Within HSE06 ΔSCF on r2SCAN+rVV10 geometries, a C atom (bonded to 3 F and C; C-F 1.33 to 1.34 Å, C-C 1.55 Å) of intact adsorbed hexafluoroacetylacetone (enol) on pristine am-InGaZnO$_4$ surface (θ = 0.86 nm⁻²) (remark: its lab check passed, but had no case like this; one small patch, and a learned potential made the glass; at best metastable, as a reacted form is lower; a bond of the surface opens) is found to have a C 1s core ionization energy (relative to the vacuum level of the surface with no adsorbate, calibrated using one experimental peak) of 298.01 eV. Within HSE06 at r2SCAN's lattice, the As–H complex ($\mathrm{As_{Si}}$–$\mathrm{H_{i}}$) in α-quartz SiO$_2$ (space group P3$_2$21, trigonal) (charge 0, C1 symmetry, local vibrational mode: the highest of 4, mainly a stretch of O-H) is found to have a harmonic frequency ω of 3643 cm⁻¹.